- amorphous HfO2 with 6.7 OH per nm², carrying the product of Ru(dmbd)(CO)3 → Ru(dmbd)(CO)2* + CO, reaction Ru(dmbd)(CO)2* + H2 → Ru(dmbd)(CO)(H2)* + CO, 1.19 nm² cell: r²SCAN+rVV10 (remark: one patch of a glass that a learned potential made; the precursor's own reaction is doubtful; the saddle covers only part of the step) Ru–H separation at the saddle point for the bond that forms 2.68 Å, dTS(Ru–C) of the bond cleaved in the reaction 4.15 Å, TS imaginary frequency (lower bound) 102 cm-1